| Formula | Space group | Case | Functional | Remark | Result |
|---|---|---|---|---|---|
| CoPt3Ni3 | R3m | (11-20) surface, 6.6 Å film | GGA-PBEsol | - | net magnetic moment 0.7 μB/atom |
| LaAu$_2$ZnAl$_2$(11$\bar{2}$0) surface | P$\bar{3}$m1 | 6.6 Å film | WC | doubtful: it includes the strain energy of another functional's geometry | surface energy 1.3 J/m2 |